DFT results

r2SCAN+D3(BJ) run on C2N4O4Te3 (space group C2/c), +1.2% uniaxial strain along [010] finished: mean atomic volume = 18 A^3/atom
DFT-PBEsol run on Sn₃CdO₄ (space group No. 166) finished: heat of formation = -0.9 eV/atom
MACE-MPA-0 (machine-learned potential) run on NiAl₇ (space group No. 139) finished: heat of formation = -0.1 eV/atom
hybrid DFT (HSE06) run on Cu₂AlBS₄ (space group No. 1) finished: mean atomic volume = 16 A^3/atom